Calculated properties

We ran r²SCAN on MgNi4P2 in R-3m and found that its D(E) averaged from about 0.2 eV below to about 0.2 eV above E_F is 0.536 states/eV per atom.
We ran r2SCAN+rVV10 on a Mn-for-Cr substitution in CrVMoO7 in P-1 (1 of 4 replaced) and found that its M_tot per cell is 13 Bohr magnetons and its maximum atom-resolved spin moment is 3.397 Bohr magnetons.
When Y3Ag2Al7 in C2/m is calculated with LDA, the D(E) averaged from about 0.4 eV below to about 0.4 eV above E_F is 0.371 states/eV per atom.
We ran HSE06 on Mg4HfZr3Rh4Ga4 in P-43m and found that its D(E) averaged from about 0.4 eV below to about 0.4 eV above E_F is 0.356 states/eV per atom.
When Co2NiCu(100) surface in I-4m2 (film 5.3 angstroms in thickness) is calculated with HSE12s (remark: doubtful), the spin polarization near E_F is 3.71 %.
We ran r²SCAN on V4Se3S in Pm and found that its power reflection coefficient at 589 nm is 47.72 %, its n(589 nm) is 3.355, its n(193 nm) is 1.907 and its imaginary part of the refractive index at 193 nm is 2.288.
We ran r2SCAN+D3(BJ) on a nanosheet of AlAsSiS in P3m1 (N = 2 layers) and found that its m_e* is 0.69 m_0.
We ran r²SCAN on YCuSi in P4/nmm and found that its unit-cell edge length a is 4.089 Å and its length of lattice vector c is 6.582 Å.
We ran PBEsol on WTi3Mo2C6(100) surface in C2/m (film 9.2 angstroms in thickness) and found that its D(E) averaged from about 0.2 eV below to about 0.2 eV above E_F is 0.450 states/eV per atom.
We ran r²SCAN on a Zr-for-Y substitution in LaYRu2Si2 in P4mm (1 of 4 replaced) and found that its D(E) averaged from about 0.4 eV below to about 0.4 eV above E_F is 0.600 states/eV per atom.
When La3Ni7Cu2(100) surface in C2/m (film 12.3 angstroms in thickness) is calculated with HSE06, the D(E) averaged from about 0.2 eV below to about 0.2 eV above E_F is 0.422 states/eV per atom.
We ran r²SCAN on Ni3PtAg5 in Imm2 and found that its formation energy is 0.15 eV/atom.